With r2SCAN meta-GGA, we obtain for KPd$_4$Se$_2$F$_4$ (P$\bar{4}$2m, tetragonal) a bulk modulus K of 36 GPa.
With r2SCAN meta-GGA, we obtain for the (01-18) surface of Al3Ti8N7 (R-3m) a specific surface energy of 2.1 J m⁻².
Calculations on a (331) slab of Y$_2$Po$_2$O$_7$ (Fd$\bar{3}$m, cubic) with r2SCAN meta-GGA yield a specific surface energy of 0.4 J m⁻².
Calculations on the (010) surface of Li4Mg3Zn9In4S20 (P1) with r²SCAN+rVV10 (remark: may be polar) yield a specific surface energy of 0.8 J m⁻².
Calculations on Li$_7$CuGa$_8$Te$_{16}$ (P$\bar{4}$, tetragonal) with r2SCAN meta-GGA yield an enthalpy of formation of -0.7 eV per atom.
With r2SCAN meta-GGA, we obtain for InSi$_{32}$Sb$_8$ (R$\bar{3}$m, rhombohedral) a net spin moment of 0.0 Bohr magnetons per atom.
With r2SCAN meta-GGA, we obtain for KAu$_3$Ga$_4$ (P4/mmm, tetragonal) a calculated energy band gap of 0.0 eV.
Calculations on the (010) surface of LaLuB2O6 (P-1) with r2SCAN meta-GGA yield a specific surface energy of 1.0 J m⁻².
Calculations on Ta$_{13}$VB$_4$C$_{12}$ (P$\bar{3}$m1, trigonal) with r2SCAN meta-GGA yield an enthalpy of formation of -0.7 eV per atom.
Calculations on Ca$_9$Bi$_2$Te$_6$ (P2$_1$/c, monoclinic) with r²SCAN+rVV10 yield a ρ$_{calc}$ of 4.55 g/cm³, a ΔE vs. competing phases of 40 meV/atom and an E$_{coh}$ per atom of 3.99 eV per atom.
With r²SCAN+U, we obtain for Mg$_8$TiMo$_{15}$O$_{32}$ (C2/m, monoclinic) a largest atomic magnetic moment of 1.75 μB and a saturation magnetization of 0.03 T.
Calculations on Y$_2$RuTe$_2$ (P$\bar{3}$m1, trigonal) with r²SCAN+rVV10 (remark: the magnetic order is undecided) yield a net spin moment of 0.0 Bohr magnetons per atom.
Calculations on strontium orthogermanate (Fddd, orthorhombic) with r2SCAN meta-GGA yield a calculated smallest valence-to-conduction band separation at the same k-point of 4.29 eV.
Calculations on CsPt$_3$In$_5$Ga (R$\bar{3}$m, rhombohedral) with r²SCAN+rVV10 yield a ρ$_{calc}$ of 8.72 g/cm³, an E$_{coh}$ per atom of 4.06 eV per atom and a DOS at the Fermi level of 0.461 per eV per atom.
Calculations on a (111) slab of Ti$_2$BN (Cmcm, orthorhombic) with r2SCAN meta-GGA yield a vacuum work function of 3.6 eV.
With r²SCAN+rVV10, we obtain for Rb$_2$LaThO$_3$N (Pbcm, orthorhombic) a net spin moment of 0.0 Bohr magnetons per atom.